gas-phase reaction Y(OMe)3 → YH(OMe)2 + HCHO
functional: transition-state theory on r2SCAN-D4//PBE0-D3(BJ)
remark: not checked against measurements; the saddle lies below the separated products
log10 of the high-pressure rate constant in s⁻¹ (200 °C): -12.4
log10 of the high-pressure rate constant in s⁻¹ (300 °C): -7.1
log10 of the high-pressure rate constant in s⁻¹ (400 °C): -3.4

otherwise hydrogen-covered (0001̄) face of 4H-SiC with bilayer steps, reaction C3H8(g) → CH(CH3)2* + H* (dissociative adsorption; CH(CH3)2 goes to the Si atom and H to the C atom) at an atom of a step's edge and a top atom bonded to it (bare Si and bare C), 2.62 nm² surface cell
functional: RPBE//r2SCAN+rVV10
remark: r2SCAN+rVV10 missed its lab check on barriers
activation barrier (from the adsorbed state): 1.76 eV
transition-state energy (relative to the separated reactants): 2.00 eV
reverse barrier: 3.13 eV
overall barrier (largest rise from any state to a later one): 2.00 eV